First-principles data

NbTl$_3$Se$_4$ (I$\bar{4}$3m, #217); DD-r2SCANH with spin-orbit coupling; excess of the least direct gap over the band gap by DD-r2SCANH: 0.15 eV
CdBiO$_2$Br (I4mm, #107); DD-r2SCANH with spin-orbit coupling; excess of the least direct gap over the band gap by DD-r2SCANH: 0.15 eV
InCd$_2$LiS$_4$ (Cm, #8); DD-r2SCANH with spin-orbit coupling; excess of the least direct gap over the band gap by DD-r2SCANH: 0.00 eV
Al$_4$CO$_4$ (Cmc2$_1$, #36); DD-r2SCANH; excess of the least direct gap over the band gap by DD-r2SCANH: 0.15 eV
AlInLi$_2$Te$_4$ (I$\bar{4}$, #82); DD-r2SCANH with spin-orbit coupling; excess of the least direct gap over the band gap by DD-r2SCANH: 0.15 eV
MgK$_2$O$_2$ (Ibam, #72); DD-r2SCANH; excess of the least direct gap over the band gap by DD-r2SCANH: 0.38 eV
ScAgSeS (R3m, #160); DD-r2SCANH with spin-orbit coupling; excess of the least direct gap over the band gap by DD-r2SCANH: 0.79 eV
GeSiO$_4$ (I$\bar{4}$, #82); DD-r2SCANH with spin-orbit coupling; excess of the least direct gap over the band gap by DD-r2SCANH: 0.09 eV
BeInGaSe4 (I-4); DD-r2SCANH with spin-orbit coupling; excess of the least direct gap over the band gap by DD-r2SCANH: 0.00 eV
TaSbO$_5$ (C2/c, #15); DD-r2SCANH with spin-orbit coupling; excess of the least direct gap over the band gap by DD-r2SCANH: 0.36 eV
Ga$_2$InTe$_3$ (C2/m, #12); DD-r2SCANH with spin-orbit coupling; excess of the least direct gap over the band gap by DD-r2SCANH: 0.02 eV
PbBaCl$_2$F$_2$ (P4/nmm, #129); DD-r2SCANH with spin-orbit coupling; excess of the least direct gap over the band gap by DD-r2SCANH: 0.00 eV
ScLiSeS (R3m, #160); DD-r2SCANH with spin-orbit coupling; excess of the least direct gap over the band gap by DD-r2SCANH: 0.97 eV
Lu2O3 (Ia-3); DD-r2SCANH with spin-orbit coupling; excess of the least direct gap over the band gap by DD-r2SCANH: 0.00 eV
AlScMgO$_4$ (R3m, #160); DD-r2SCANH; excess of the least direct gap over the band gap by DD-r2SCANH: 0.00 eV
GaCdSbS (Pmn2$_1$, #31); DD-r2SCANH with spin-orbit coupling; excess of the least direct gap over the band gap by DD-r2SCANH: 0.00 eV